Simulation summary

When gaseous Al(acac)3⁻ (doublet, anion of: tris(acetylacetonato)aluminium) is calculated with ωB97X-D3(BJ), the minimum center–ligand bond length r(Al–O) is 1.818 Å, the largest Al–O separation between centre and ligand is 1.951 Å, the minimum O-Al-O angle is 86 degrees and the largest O–Al–O bond angle is 173 degrees.